Computed values

[r2SCAN] monoclinic Cu7IrZn3 (Cm, no. 8): EFG Vzz (Ir) = -4.46 ×10²¹ V/m², iridium electric field gradient (EFG) asymmetry parameter = 0.74, absolute value of the nuclear quadrupole coupling constant of iridium = 87.9 MHz, maximum iridium nuclear quadrupole resonance (NQR) frequency = 47.8 MHz